First-principles data

Formula & Symmetry & Case & Functional & Valence band maximum below the vacuum level [eV] \\
\hline
CdIn4Sb4S & R3m & (11-20) surface, 4.5 Å film & r²SCAN+D3(BJ)-ATM & 5.09 \\